Calculated properties

Q: What does DFT (LDA) give for the (110) facet of CsTlClI [P4mm, no. 99] (film thickness 10.6 Å)?
A: The electron affinity (EA) is 2.5 eV.

Task: estimate the r2SCAN+D3(BJ)-ATM result for NaLi3H4 [Pm-3m].
Answer: static dielectric constant κ 20

Q: What does PBE+D3(BJ) give for a two-dimensional (2D) nanosheet of PbMnCl2I2 [P2/m, no. 10] (1 layer thick)?
A: The mean distance to the closest neighbouring atom is 2.752 Å, the distance between the outermost atomic planes is 3.912 Å, the a-axis lattice constant is 4.022 Å and the cell parameter along the b axis is 7.325 Å.

Task: estimate the MACE-MPA-0+D3(BJ) (machine-learned potential) result for a two-dimensional (2D) nanosheet of GeCrTe3 [R-3, no. 148] (1 layer thick).
Answer: cleaving energy 0.5 J m-2